Simulation summary

r²SCAN predicts that B2SO6 (space group P2_1/c) has a volume per atom of 11 Å^3/atom.